Calculated properties

Within PW91, Ge3Si3N8 [P-6] (-2% biaxial strain in the (0001) plane) is found to have a calculated band gap of 3.44 eV.